- alpha-quartz SiO2 (space group P3221), C on O's site next to interstitial K: DFT-HSE06 (remark: C_O–K_i(+3) may not be converged; the host may rearrange around C_O–K_i(+3)) E_bind (Fermi level at the valence band maximum, > 0 is attractive) -1.11 eV